CaSb2RuO6 (space group R3), -4.5% uniaxial strain along [0001], other dimensions held by PBEsol → net magnetic moment 0.20 μB/atom
CoMnCaBaO₅ (space group I4/mmm) by optPBE-vdW → net magnetic moment 0.55 μB/atom
MoBO₄ (space group I4̄), with the lattice vectors of CrBO₄ by r²SCAN → net magnetic moment 0.17 μB/atom
hcp Co (space group P63/mmc), spins up-up-down-down by r²SCAN → net magnetic moment 0.00 μB/atom; vs measured: Co (hcp, P63/mmc): saturation moment per atom = 1.7 μB
CuNi₄Pt₃ (space group I4/mmm), at 15 GPa by r²SCAN (remark: doubtful) → net magnetic moment 0.49 μB/atom
VO₂ (space group Pa3̄) by SOGGA11 → net magnetic moment 0.33 μB/atom
Fe₁₅Pt (space group Pm3̄m), uniaxial strain ε = -0.5% along [001] by r²SCAN → net magnetic moment 2.47 μB/atom
CoIr₂W (space group Ama2) by rVV10+SOC → net magnetic moment 0.13 μB/atom
Ir₂FeHf₃ (space group P4/mmm), -2.4% (001) biaxial strain by r²SCAN (remark: doubtful) → net magnetic moment 0.27 μB/atom
MnC₁₈N₅H₁₆O₄ (space group P1̄), ε = +4.5% along [001], all other strain components zero by RS-DDH → net magnetic moment 0.09 μB/atom
GdC₂ (space group C2/m) by PBEsol → net magnetic moment 2.32 μB/atom
SnCo₅As₂ (space group Immm) by r²SCAN → net magnetic moment 0.63 μB/atom